{"formula": "orthorhombic Sc2Ge3", "sg": "Immm", "xc": "DFT (r2SCAN)", "spin polarization of the current (negative for minority spin) [%]": 0.00, "min. plasma freq. over all directions [eV]": 3.11, "ħω_p (largest principal component) [eV]": 5.77, "ρ_0λ [10⁻¹⁶ Ω m²]": 15.4, "resistivity times electron mean free path along the axis where the product is smallest [10⁻¹⁶ Ω m²]": 9.5, "ρλ along the worst axis [10⁻¹⁶ Ω m²]": 26.2}
{"formula": "Fe7Rh", "sg": "Im-3m", "case": "(321) surface", "xc": "DFT (r2SCAN)", "surface formation energy [J m⁻²]": 2.58}
{"formula": "tetragonal manganese orthosilicate", "sg": "I-42d", "experiment": "Mn2SiO4 (tephroite, Pnma): formation enthalpy -413.5 kcal/mol (298 K)", "xc": "DFT (r2SCAN)", "formation energy per atom [eV atom⁻¹]": -2.42}
{"formula": "(10-1) monoclinic Sc6Te2S surface", "sg": "P21/c", "xc": "DFT (r2SCAN)", "workfunction [eV]": 2.80}